## monoclinic Cs₃PSeS₂ [Cm], Cm configuration, 33% heteroatomic pairs
PBEsol+D3 results
electron effective mass: 0.63 electron masses